Simulation summary

Within DFT (PBE), AgLiCu2Te2 (P-3m1) (on the lattice of NaLiCu2Te2) is found to have an avg. NN distance rNN of 2.765 Å and an Ag-site bond length averaged over the 6 nearest neighbours of 3.204 Å. Within DFT (r2SCAN), ScGaO3 (R32) (at the lattice parameters of ScAlO3) is found to have an avg. NN distance rNN of 1.959 Å and a Ga-site bond length averaged over the 6 nearest neighbours of 1.984 Å. Within DFT (PBEsol), Ba2ZrSnO6 (I4/m) (at the lattice parameters of Sr2ZrSnO6) is found to have an avg. NN distance rNN of 2.179 Å and a Ba-site bond length averaged over the 8 nearest neighbours of 2.811 Å. 1T-HfS2 (P-3m1) (strained +2.25% in shear between [1-100] and [0001]) was studied in PBE+D3(BJ), where its avg. NN distance rNN equals 2.535 Å, its distance from sulfur to the closest atom in its first coordination shell equals 2.535 Å and its first-shell S bond distance (max.) equals 2.537 Å. TbCdAs (P-6m2) (on the lattice of TbInAs) was studied in DFT (PBEsol), where its avg. NN distance rNN equals 2.899 Å and its Cd-site bond length averaged over the 3 nearest neighbours equals 2.699 Å. Within DFT (r2SCAN), In2AlAsSb2 (Imm2) (+3.6% biaxial strain in the (100) plane, other dimensions held) is found to have an avg. NN distance rNN of 2.692 Å, a distance from aluminum to the closest atom in its first coordination shell of 2.595 Å and a first-shell Al bond distance (max.) of 2.746 Å. Within DFT (r2SCAN), CoNiAu2Sn4 (P2/m) (+3% biaxial strain in the (100) plane, other dimensions held) is found to have an avg. NN distance rNN of 2.655 Å, a distance from gold to the closest atom in its first coordination shell of 2.648 Å and a first-shell Au bond distance (max.) of 2.928 Å. Sc2InGaO6 (R3) ((10-10) in-plane biaxial strain of -2.25%, no out-of-plane cell relaxation) was studied in DFT (PBE), where its avg. NN distance rNN equals 2.005 Å, its distance from gallium to the closest atom in its first coordination shell equals 1.945 Å and its first-shell Ga bond distance (max.) equals 2.099 Å. Within DFT (PBE), an ultrathin sheet of SnSeTe is found to have an avg. NN distance rNN of 2.891 Å, a height difference Δz between the highest and lowest atoms of 4.031 Å, a unit-cell edge length a of 3.749 Å and a Sn-site bond length averaged over the 6 nearest neighbours of 2.968 Å. Within DFT (PBE), Ge3SSeTe (Cm) (strained +6.75% in shear between [010] and [001]) is found to have an avg. NN distance rNN of 2.597 Å, a distance from sulfur to the closest atom in its first coordination shell of 2.506 Å and a first-shell S bond distance (max.) of 2.640 Å. ordered Cd0.25Zn0.75O (Cm) (at the lattice parameters of MgZn3O4) was studied in DFT (r2SCAN), where its avg. NN distance rNN equals 1.945 Å and its Cd-site bond length averaged over the 4 nearest neighbours equals 2.112 Å. Fe3CoB4 (Pm) (uniaxial ε_[010] = -3.6%, ε⊥ = 0) was studied in DFT (PBEsol), where its avg. NN distance rNN equals 1.918 Å, its distance from boron to the closest atom in its first coordination shell equals 1.762 Å and its first-shell B bond distance (max.) equals 1.768 Å.